Computed values

IGZO (InGaZnO₄) (P2/m, No. 10), missing oxygen atom complexed with the hydrogen interstitial, ordered cation arrangement, most stable geometry at each charge q; HSE06 (remark: not checked against measurements); lowest principal value of the elastic dipole (positive if it expands the crystal) (charge +1, Fermi level at the valence band top) -3.5 eV; middle principal value of the elastic dipole (positive if it expands the crystal) (charge +1, Fermi level at the valence band top) -0.8 eV; highest principal value of the elastic dipole (positive if it expands the crystal) (charge +1, Fermi level at the valence band top) 3.1 eV